DFT results

SOCl2 adsorbed on bare Cu(111), coverage 1.14 per nm², reacted: split into SO (on Cu) and 2 × Cl (on Cu), 2 S-Cl bonds opened; r²SCAN+rVV10; shortest Cl_ads–Cu_surf bond distance 2.33 Å; shortest S_ads–Cu_surf bond distance 2.23 Å; shortest O_ads–Cu_surf bond distance 1.94 Å